First-principles data

Calculations on Hf5Zr2N7 in Immm with DFT-PBE yield a ΔH<sub>f</sub> of -1.8 eV atom⁻¹. With RPBE, we obtain for the (100) surface of PtNiSi2 in Pmn21 (5.3 Å film) (remark: doubtful: it includes the strain energy of another functional's geometry) a surface energy σ of 1.4 J/m^2. With DFT-r2SCAN, we obtain for the (110) surface of Na3Bi in Fm-3m (16.1 Å film) (remark: doubtful: it includes the strain energy of another functional's geometry) a surface energy σ of 0.4 J/m^2. With DFT-PBE, we obtain for the (010) surface of In2Te2S in Cm (6.4 Å film) a surface energy σ of 0.3 J/m^2. Calculations on the (10-10) surface of ZnAl<sub>2</sub> in P-3m1 (9.7 Å film) with PW91 (remark: doubtful: it includes the strain energy of another functional's geometry) yield a surface energy σ of 0.8 J/m^2. Calculations on the (100) surface of Ga<sub>3</sub>PAs<sub>2</sub> in I-4m2 (7.9 Å film) with r2SCAN+D3(BJ) yield an ionization potential (IP) of 5.3 eV. With revPBE, we obtain for the (10-11) surface of AuAg<sub>2</sub> in P-3m1 (7.2 Å film) (remark: doubtful: it includes the strain energy of another functional's geometry) a surface energy σ of 0.6 J/m^2. With DFT-PBE, we obtain for the (001) surface of CsAgCl<sub>2</sub> in Cmcm (11.6 Å film) an electron affinity of 2.8 eV. Calculations on a V<sub>Si</sub><sup>0</sup> center (site 2 of 5) in Si<sub>7</sub>C in Amm2 (32-atom cell) with PW91 yield a DOS within ~0.4 eV of E<sub>F</sub> of 0.168 states/eV per atom. With DFT-PBEsol, we obtain for the (010) surface of TaVO<sub>5</sub> in P2<sub>1</sub>/m (7.4 Å film) a surface energy σ of 0.6 J/m^2. With DFT-PBE, we obtain for the (001) surface of Ba<sub>2</sub>MnO<sub>3</sub> in C2/c (19.0 Å film) (remark: not the ground state) a magnetic moment of 0.8 μB/atom. Calculations on Hf<sub>4</sub>TaC<sub>5</sub> in I4/m with DFT-PBEsol yield a DOS within ~0.4 eV of E<sub>F</sub> of 0.188 states/eV per atom.